Simulation summary

According to ωB97M-V//r2SCAN+rVV10, the reaction HfBr4* → Hf vacancy + HfBr4(g) at a top Hf atom (originally bonded to 4 O and 3 Cl) on m-HfO2(-111) chlorinated to 9.2 Cl per nm² (cell area 1.31 nm²) (remark: not checked against measurements; includes the strain of a crowded layer; may include a rearrangement of the surface) has a desorption energy of the etch product of 1.75 eV.